Simulation summary

Calculations on Y3Fe4Si4 in I-42m with MN15-L yield a D(E) averaged from about 0.4 eV below to about 0.4 eV above E_F of 0.783 states/eV per atom.